At the r2SCAN+D3(BJ) level, a silver-on-magnesium substitution (Ag$_{\mathrm{Mg}}$) in ordered Mg$_{0.4}$Zn$_{0.6}$O in R$\bar{3}$m (on 1 of 8 sublattice sites) shows a cell spin magnetic moment of 1 μB and a largest local magnetic moment (spin contribution) of 0.371 μB. At the PBEsol level, an aluminum-on-tin substitution (Al$_{\mathrm{Sn}}$) in ordered Sn$_{0.5}$Ge$_{0.5}$Se$_2$ in I$\bar{4}$ (with 12.5% aluminum) (remark: doubtful: the moment doesn't fit the electron count, so bands are partly filled on this k-mesh) shows a cell spin magnetic moment of 0.602 μB and a largest local magnetic moment (spin contribution) of 0.020 μB. According to PBEsol, a neutral vacancy on the barium sublattice (V$_{\mathrm{Ba}}$) in ordered Ba$_{0.5}$Sr$_{0.5}$MnO$_3$ in P6$_3$/mmc (supercell size: 40 atoms) (remark: not the ground state) has a cell spin magnetic moment of 22 μB and a largest local magnetic moment (spin contribution) of 2.293 μB. According to PBEsol, a neutral Si vacancy (next to 1 Ge and 3 Si) in GeSi7 in P-43m (32-atom cell) (remark: doubtful: the moment doesn't fit the electron count, so bands are partly filled on this k-mesh) has a cell spin magnetic moment of 0.519 μB and a largest local magnetic moment (spin contribution) of 0.041 μB. At the PBEsol level, a neutral vacancy on the silicon sublattice (V$_{\mathrm{Si}}$) (site 1 of 3) in ordered Ge$_{0.4}$Si$_{0.6}$C in R3m (supercell size: 40 atoms) (remark: doubtful) shows a cell spin magnetic moment of 0.250 μB and a largest local magnetic moment (spin contribution) of 0.092 μB. At the PBE level, a chlorine-on-oxygen substitution (Cl$_{\mathrm{O}}$) (site 1 of 2) in KO (dipotassium peroxide) in P$\bar{6}$2m (on 1 of 18 sublattice sites) shows a cell spin magnetic moment of 1 μB and a largest local magnetic moment (spin contribution) of 0.147 μB. According to r2SCAN, an aluminum-on-zirconium substitution (Al$_{\mathrm{Zr}}$) in ordered ZrGe$_{0.5}$Si$_{0.5}$O$_4$ in P$\bar{4}$m2 (on 1 of 4 sublattice sites) has a cell spin magnetic moment of 1 μB and a largest local magnetic moment (spin contribution) of 0.172 μB. At the PBE level, a zirconium-on-tantalum substitution (Zr$_{\mathrm{Ta}}$) (site 1 of 2) in ordered Na$_{0.5}$Li$_{0.5}$TaO$_3$ in R3 (on 1 of 8 sublattice sites) (remark: doubtful) shows a cell spin magnetic moment of 1 μB and a largest local magnetic moment (spin contribution) of 0.122 μB. At the PBE level, a hafnium-on-calcium substitution (Hf$_{\mathrm{Ca}}$) in CaB$_6$ (calcium boride) in Pm$\bar{3}$m (on 1 of 8 sublattice sites) (remark: doubtful) shows a cell spin magnetic moment of 0.292 μB and a largest local magnetic moment (spin contribution) of 0.077 μB. According to LDA, a carbon-on-nitrogen substitution (C$_{\mathrm{N}}$) (next to 2 Ga and 2 Sc) in ScGa$_3$Al$_2$N$_6$ in Cm (with 5.56% carbon) has a cell spin magnetic moment of 1 μB and a largest local magnetic moment (spin contribution) of 0.633 μB. According to PBEsol+D3, Sb substituting for Si in α-cristobalite SiO2 in P43212 (1 in 8) has a cell spin magnetic moment of 1 μB and a largest local magnetic moment (spin contribution) of 0.193 μB. According to PBEsol, S substituting for Cl in tetragonal LaOCl in P4/nmm (1 in 16) has a cell spin magnetic moment of 1 μB and a largest local magnetic moment (spin contribution) of 0.626 μB. According to LDA, Pb substituting for In in InGa3Se3S in P3m1 (1 in 4) (remark: doubtful: the moment doesn't fit the electron count, so bands are partly filled on this k-mesh) has a cell spin magnetic moment of 0.577 μB and a largest local magnetic moment (spin contribution) of 0.097 μB. According to PBEsol, a neutral copper interstitial defect (Cu$_{\mathrm{i}}$) in trigonal dilithium hexafluorozirconate (supercell size: 27 atoms) has a cell spin magnetic moment of 1 μB and a largest local magnetic moment (spin contribution) of 0.188 μB. At the r2SCAN level, a neutral K vacancy (site 1 of 2) in K2O6BrCl in R3m (70-atom cell) (remark: doubtful: the moment doesn't fit the electron count, so bands are partly filled on this k-mesh) shows a cell spin magnetic moment of 0.748 μB and a largest local magnetic moment (spin contribution) of 0.018 μB. At the PBE+D3(BJ) level, an arsenic-on-sulfur substitution (As$_{\mathrm{S}}$) (site 3 of 7) in ordered MoS$_{1.75}$Se$_{0.25}$ in P3m1 (with 14.3% arsenic) (remark: doubtful) shows a cell spin magnetic moment of 0.149 μB and a largest local magnetic moment (spin contribution) of 0.077 μB. According to PBE, W substituting for Nb in Li2TaNbO6 in R3 (1 in 4) (remark: doubtful) has a cell spin magnetic moment of 0.333 μB and a largest local magnetic moment (spin contribution) of 0.209 μB. At the PBEsol level, a mercury-on-aluminum substitution (Hg$_{\mathrm{Al}}$) in MgInAlO$_4$ in R3m (on 1 of 4 sublattice sites) (remark: doubtful) shows a cell spin magnetic moment of 0.124 μB and a largest local magnetic moment (spin contribution) of 0.027 μB. According to PBEsol, a phosphorus-on-oxygen substitution (P$_{\mathrm{O}}$) in scheelite-type lead(II) tungstate in I4$_1$/a (on 1 of 16 sublattice sites) has a cell spin magnetic moment of 1 μB and a largest local magnetic moment (spin contribution) of 0.276 μB. According to PBEsol, Fe substituting for Cr in a sheet of GeCrTe3 (1 in 6) has a cell spin magnetic moment of 16 μB and a largest local magnetic moment (spin contribution) of 3.335 μB. At the r2SCAN level, a nitrogen-on-oxygen substitution (N$_{\mathrm{O}}$) (site 3 of 4) in LaScSi$_2$O$_7$ in C2 (with 7.14% nitrogen) shows a cell spin magnetic moment of 1 μB and a largest local magnetic moment (spin contribution) of 0.571 μB. According to rSCAN, a nitrogen-on-oxygen substitution (N$_{\mathrm{O}}$) (next to 3 Ca and 3 Sr) in Sr$_2$CaO$_3$ in P$\bar{3}$m1 (-2.4% (0001) biaxial strain ({111} of the parent cubic lattice), 16.7% N-doped) has a cell spin magnetic moment of 1 μB and a largest local magnetic moment (spin contribution) of 0.685 μB. According to PBEsol, a silicon-on-nitrogen substitution (Si$_{\mathrm{N}}$) (site 1 of 6) in ordered Ga$_{0.5}$Al$_{0.5}$N in P3m1 (with 5.56% silicon) (remark: doubtful) has a cell spin magnetic moment of 0.119 μB and a largest local magnetic moment (spin contribution) of 0.022 μB. According to PBEsol, a neutral vacancy on the nitrogen sublattice (V$_{\mathrm{N}}$) (next to 1 Ge and 3 Si) in ordered Sn$_{0.5}$Ge$_{0.5}$Si$_2$N$_4$ in R3m (supercell size: 28 atoms) (remark: doubtful) has a cell spin magnetic moment of 0.132 μB and a largest local magnetic moment (spin contribution) of 0.017 μB. According to r2SCAN, a mercury-on-boron substitution (Hg$_{\mathrm{B}}$) in cristobalite-type boron orthophosphate (on 1 of 8 sublattice sites) has a cell spin magnetic moment of 1 μB and a largest local magnetic moment (spin contribution) of 0.193 μB. At the HSE06 level, a lead-on-aluminum substitution (Pb$_{\mathrm{Al}}$) in wurtzite aluminum monophosphide (on 1 of 18 sublattice sites) (remark: doubtful) shows a cell spin magnetic moment of 1 μB. According to LDA, a calcium-on-scandium substitution (Ca$_{\mathrm{Sc}}$) (site 2 of 2) in ordered Sc$_{0.8}$In$_{0.2}$N in R$\bar{3}$m (with 25% calcium) (remark: doubtful) has a cell spin magnetic moment of 0.336 μB and a largest local magnetic moment (spin contribution) of 0.130 μB. At the WC level, a neutral vacancy on the phosphorus sublattice (V$_{\mathrm{P}}$) (site 3 of 3) in ordered In$_{0.2}$Al$_{0.8}$P$_{0.6}$As$_{0.4}$ in Cm (supercell size: 30 atoms) (remark: doubtful) shows a cell spin magnetic moment of 0.333 μB and a largest local magnetic moment (spin contribution) of 0.028 μB. According to PBEsol, a carbon-on-nitrogen substitution (C$_{\mathrm{N}}$) (site 1 of 2) in β-trisilicon tetranitride (on 1 of 16 sublattice sites) (remark: doubtful) has a cell spin magnetic moment of 1 μB. At the PBE level, a zinc-on-manganese substitution (Zn$_{\mathrm{Mn}}$) in Sc$_2$MnSe$_4$ in I4$_1$/amd (on 1 of 4 sublattice sites) shows a cell spin magnetic moment of 15 μB and a largest local magnetic moment (spin contribution) of 4.229 μB. According to WC, a nitrogen-on-oxygen substitution (N$_{\mathrm{O}}$) (site 3 of 4) in HfSn$_3$O$_8$ in P2/m (with 12.5% nitrogen) has a cell spin magnetic moment of 1 μB and a largest local magnetic moment (spin contribution) of 0.634 μB. At the PBE level, C substituting for N in wurtzite GaN in P63mc (1 in 18) (remark: doubtful: the moment doesn't fit the electron count, so bands are partly filled on this k-mesh) shows a cell spin magnetic moment of 0.767 μB and a largest local magnetic moment (spin contribution) of 0.144 μB.